DFT results

H migration along the Σ9 (114)[1-10] symmetrical tilt grain boundary in fcc Rh; RPBE (remark: the same calculation in r2SCAN missed its lab check); activation energy Q for diffusion parallel to [1-10], incl. any defect formation: 0.15 eV; activation energy Q for diffusion parallel to [22-1], incl. any defect formation: 0.57 eV; activation energy in the easiest direction minus the bulk value: -0.22 eV; activation energy in the easiest direction minus the bulk value, plus the segregation energy: -0.40 eV
Al diffusion along the Σ7 (21-30)[0001] symmetric tilt grain boundary in hcp Ru; GGA-PBEsol (remark: the same calculation in r2SCAN missed its lab check); activation energy Q for diffusion parallel to [0001], incl. any defect formation: 2.60 eV; activation energy Q for diffusion parallel to [4-510], incl. any defect formation: 3.68 eV
nitrogen diffusion in the Ir lattice; r²SCAN (remark: this method missed its lab check); Q_d, including any defect formation: 2.26 eV